Computed values

With r2SCAN, we obtain for Fe2Pt9Ga (P4/mmm) an electrons per atom (filled shells, Ga 4p) of 2.2 and a band centre from the Fermi level (filled shells, Ga 4p) of -5.02 eV.

With r2SCAN, we obtain for Sm6RuO12 (R-3) an electron density of states mass of 5.9 m_e, an effective density of conduction states at 300 K of 3.6e+20 per cm³, a distance to the next conduction band of its spin of 3.42 eV, a distance to the conduction bottom of the other spin of 0.73 eV, a hole mass of 4.1 m_e and a hole density of states mass of 5.1 m_e.

With r2SCAN, we obtain for ZnAl2SiO6 (C2/c) an elastic constant (C46) of 11.1 GPa.

Calculations on Cs3Tl2NpF9 (P-3m1, #164) with r2SCAN+U yield a nearest neighbours (Np–F) of 2.16 Å, a nearest neighbours (Tl–F) of 2.54 Å and a nearest neighbours (Cs–F) of 3.03 Å.

With r2SCAN, we obtain for Nb2Ir2InBi (I-42d, #122) a quadrupole coupling size (In) of 18.5 MHz, a highest NQR line (In) of 3.08 MHz, a field gradient Vzz (Bi) of 3.71 ×10²¹ V/m², a field gradient's asymmetry (Bi) of 0.00, a quadrupole coupling size (Bi) of 37.9 MHz and a highest NQR line (Bi) of 6.31 MHz.

With r2SCAN+rVV10, we obtain for RbNaCa2I6 (R3, #146) a field gradient Vzz (Rb) of 2.42 ×10²¹ V/m², a field gradient's asymmetry (Rb) of 0.00, a quadrupole coupling size (Rb) of 7.81 MHz, a highest NQR line (Rb) of 3.91 MHz, a field gradient Vzz (Na) of 0.108 ×10²¹ V/m² and a field gradient's asymmetry (Na) of 0.00.

Calculations on Fe7O2F14 (P-1) with r2SCAN+U yield a distance to the next valence band of its spin of 0.01 eV and a distance to the valence top of the other spin of 0.81 eV.

Calculations on K2PbNpCl8 (P2/m, #10) with r2SCAN+U yield a nearest neighbours (Np–Cl) of 2.60 Å, a nearest neighbours (Pb–Cl) of 2.76 Å and a nearest neighbours (K–Cl) of 2.99 Å.